Compound  Symmetry  System  experiment  Theory  Remark  Result
HfMoS4  Pm, #6  freestanding sheet, 2 layers  -  DFT-LDA  -  density of states within about 0.2 eV of the Fermi level 0.518 states/eV per atom
TaTi3Si3Ge  Pmm2, #25  neutral antisite Si on the Ti sublattice (site 3 of 3), 32-atom cell  -  GGA-PBE  -  density of states within about 0.4 eV of the Fermi level 0.571 states/eV per atom
ScInGa2O6  Cm, #8  -  -  RPBE  doubtful  hole mass (harmonic mean over directions) 1.942 m_e
L10 NiFe  P4/mmm  (110) surface, 8.8 Å film  -  GGA-PBEsol  -  surface energy 2.74 J/m²
Pt4SeS7  -  freestanding sheet  -  GGA-PBEsol  doubtful  electron affinity 4.68 eV
MgC2  I4/mmm  -  -  GGA-PBE  -  volume 12.5 Å³ per atom
PtNiS2  R3m, #160  freestanding sheet, 2 layers  -  DFT-LDA  -  density of states within about 0.2 eV of the Fermi level 0.547 states/eV per atom
CdSnO3  -  film with its surfaces parallel to the (0001) planes, about 15 Å thick (on the ordered crystal's own axes)  -  WC  -  ionization energy 6.40 eV
SnSi2C3  Imm2, #44  (100) facet, 6.5 Å film  -  PET-MAD-S 1.6 (machine-learned potential)  -  surface energy 2.39 J/m²
Mg2CdZn3O6  P3m1, #156  -  -  GGA-PBE  -  lattice constant a 3.335 Å; lattice constant c 16.20 Å
Sb2SeTe2  -  neutral missing Se atom in a sheet, 35-atom cell, from the pure elements  -  SevenNet-l3i5 (machine-learned potential)  -  formation energy 0.59 eV
In3P2Sb  I-4m2, #119  (100) facet, 8.6 Å film  -  GGA-PBEsol  -  surface energy 0.55 J/m²
In5GaAl4Sb10  Pm  -  -  GGA-PBEsol  -  density 5.142 g/cm³; mean distance to the nearest neighbour 2.704 Å; lattice constant a 7.744 Å; lattice constant b 4.499 Å; lattice constant c 18.43 Å; β of the conventional cell 97.93 °
Cu2ClBr  Pmc21, #26  (010) facet, 19.9 Å film  -  r²SCAN  -  electron affinity 3.99 eV
γ-GaSe  R3m, #160  freestanding sheet, 3 layers  GaSe (phase not stated): electron affinity = 3.35 eV  HSE06@PBE  -  electron affinity 3.60 eV
GeCSi4  C2221, #20  -  -  GGA-PBE  -  hole mass (harmonic mean over directions) 0.366 m_e
Pb3S2Se  P-3m1  (11-20) surface, 8.4 Å film  -  HSE  -  calculated band gap 1.85 eV
Ga3P2As  P3m1, #156  neutral missing Ga atom (next to 1 As and 3 P), 24-atom cell, from the pure elements  -  PBE+D3(BJ)  doubtful: it includes the strain energy of another functional's geometry  formation energy 3.66 eV
AlGaP2  P3m1, #156  (11-20) facet, 5.8 Å film  -  DFT-LDA  doubtful: it includes the strain energy of another functional's geometry  surface energy 0.99 J/m²
Sc3CoC4  Immm, #71  (100) facet, 6.8 Å film  -  GGA-PBEsol  -  mean distance to the nearest neighbour 1.812 Å; distance between the film's outermost nuclei 5.281 Å; shortest distance between two atoms 1.355 Å
Co3NiSi8  Pmmm, #47  neutral missing Co atom (site 2 of 2), 24-atom cell, from the pure elements  -  GGA-PBE  -  formation energy 2.52 eV
HfNiSi2  Pmn21  -  -  vdW-DF  -  calculated band gap 0.00 eV
sphalerite-type CdTe  -  -  bulk modulus = 42 GPa (cubic ZnS type, mean cation polyhedral modulus, equals crystal's by symmetry)  PET-MAD-S 1.6 (machine-learned potential)  -  bulk modulus 37 GPa
HfCo2Si  P4/mmm, #123  (110) facet, 5.9 Å film  -  GGA-PBE  -  density of states within about 0.2 eV of the Fermi level 0.755 states/eV per atom